Calculated properties

## B2 CoGa, point defect Ge_Co, site fraction 1/16
MS-PBEl results
average DOS within approximately ±0.4 eV of the Fermi level: 0.402 states/eV per atom
spin polarization around the Fermi energy: 15.16 %
total magnetization of the cell: 9.525 μ_B
largest local spin magnetic moment μ_spin: 0.884 μ_B

## Nb8V [I4/mmm], point defect v_Nb (q = 0) (8-fold site), supercell size: 27 atoms
GGA-PBEsol results
average DOS within approximately ±0.4 eV of the Fermi level: 1.334 states/eV per atom

## CaTaNbRu3 [I4/mmm]
mBEEF results
average DOS within approximately ±0.4 eV of the Fermi level: 0.559 states/eV per atom
excess enthalpy over a mechanical mixture of P4/mmm CaNb2Ru3 and P4/mmm CaTa2Ru3: 0.016 meV atom⁻¹

## ordered In0.6Al0.4P [C2/m], point defect Si_Al, site fraction 1/6
HSE12s results
remark: doubtful: the cells may differ in a second way, such as a distortion that only some of them made, so their differences needn't come from the stated change
average DOS within approximately ±0.4 eV of the Fermi level: 0.179 states/eV per atom

## Th3P4-type La3Se4
r²SCAN+SOC results
average DOS within approximately ±0.4 eV of the Fermi level: 0.716 states/eV per atom

## Cu4Al3 [R3m]
DFT-LDA results
remark: doubtful
average DOS within approximately ±0.4 eV of the Fermi level: 0.267 states/eV per atom

## HfTaPt2Si2 [Pmn21]
AM05 results
average DOS within approximately ±0.4 eV of the Fermi level: 0.457 states/eV per atom

## hexagonal niobium diboride
SG4 results
average DOS within approximately ±0.4 eV of the Fermi level: 0.332 states/eV per atom

## HfTa3C2 [P-3m1]
r²SCAN+SOC results
average DOS within approximately ±0.4 eV of the Fermi level: 0.480 states/eV per atom

## NbTi5C6 [P-3m1]
r²SCAN-L results
average DOS within approximately ±0.4 eV of the Fermi level: 0.214 states/eV per atom

## LaAgZn2 [Fm-3m], point defect Sn_Zn, site fraction 1/16
HSE06 hybrid DFT results
average DOS within approximately ±0.4 eV of the Fermi level: 0.368 states/eV per atom

## Pd5In6 [C2/m]
r2SCAN meta-GGA results
average DOS within approximately ±0.4 eV of the Fermi level: 0.325 states/eV per atom

## Au7Zn [Fm-3m], point defect In_Zn, site fraction 1/4
GGA-PBEsol results
average DOS within approximately ±0.4 eV of the Fermi level: 0.312 states/eV per atom

## TiSn3S2Se6 [Cm]
rVV10 results
average DOS within approximately ±0.4 eV of the Fermi level: 0.311 states/eV per atom

## Hf4Ti2Al3C3 [C2/c]
HSE06 hybrid DFT results
average DOS within approximately ±0.4 eV of the Fermi level: 0.272 states/eV per atom

## Ir3CuZn4 [I4/mmm], point defect Li_Zn, doped with 25% lithium
WC results
average DOS within approximately ±0.4 eV of the Fermi level: 0.583 states/eV per atom

## PdAu12Ag3 [P4/mmm], point defect Ag_Au (q = 0) (site 4 of 5), supercell size: 32 atoms
r2SCAN meta-GGA results
average DOS within approximately ±0.4 eV of the Fermi level: 0.291 states/eV per atom

## MgZrAuAg [F-43m]
r²SCAN+SOC results
average DOS within approximately ±0.4 eV of the Fermi level: 0.456 states/eV per atom

## Zr6AgIn [Pm-3], point defect Ga_In, site fraction 1/4
HSE06 hybrid DFT results
average DOS within approximately ±0.4 eV of the Fermi level: 0.731 states/eV per atom

## Sc3RuCo2Ga3 [P31m], point defect Ga_Co (q = 0), supercell size: 27 atoms
SOGGA results
average DOS within approximately ±0.4 eV of the Fermi level: 0.760 states/eV per atom
total magnetization of the cell: 0.001 μ_B
largest local spin magnetic moment μ_spin: 0.002 μ_B

## TiMnCoPt [F-43m]
r2SCAN meta-GGA results
average DOS within approximately ±0.4 eV of the Fermi level: 0.461 states/eV per atom
spin polarization around the Fermi energy: 50.02 %
largest local spin magnetic moment μ_spin: 3.867 μ_B

## Ti2CrIr [P4/mmm]
WC results
average DOS within approximately ±0.4 eV of the Fermi level: 0.763 states/eV per atom

## LaPd2Al3 [P6/mmm], point defect In_Al, doped with 5.56% indium
rMS-RPBEl results
average DOS within approximately ±0.4 eV of the Fermi level: 0.482 states/eV per atom

## ordered In0.75Ga0.25Sb [C2]
WC results
average DOS within approximately ±0.4 eV of the Fermi level: 0.440 states/eV per atom

## Ag4Cu3Al [P3m1], point defect Ga_Al, site fraction 1/4
r2SCAN meta-GGA results
average DOS within approximately ±0.4 eV of the Fermi level: 0.272 states/eV per atom

## Ta5WMo6 [Immm], point defect N_i (q = 0), supercell size: 24 atoms
N12 results
average DOS within approximately ±0.4 eV of the Fermi level: 0.588 states/eV per atom

## ordered Na0.5Li0.5FeP [P4mm], point defect Sb_P (site 2 of 2), site fraction 1/8
AM05 results
average DOS within approximately ±0.4 eV of the Fermi level: 0.592 states/eV per atom

## Mg3AuZn2 [P4/mmm], point defect Cd_Zn, site fraction 1/8
DFT-LDA results
average DOS within approximately ±0.4 eV of the Fermi level: 0.287 states/eV per atom

## orthorhombic CaMoO3, point defect Sb_Ca, doped with 12.5% antimony
OFR2 results
average DOS within approximately ±0.4 eV of the Fermi level: 0.520 states/eV per atom

## ordered Hf0.2Zr0.8C [I4/mmm], point defect C_i (q = 0), supercell size: 50 atoms
GGA-PBEsol results
average DOS within approximately ±0.4 eV of the Fermi level: 0.174 states/eV per atom

## Pd5GaP [P4/mmm], point defect In_Ga, site fraction 1/4
r²SCAN+D3(BJ)+SOC results
average DOS within approximately ±0.4 eV of the Fermi level: 0.183 states/eV per atom

## HfV8W3 [P3m1], point defect Hf_V (q = 0) (site 1 of 4), supercell size: 36 atoms
HSE06 hybrid DFT results
average DOS within approximately ±0.4 eV of the Fermi level: 0.435 states/eV per atom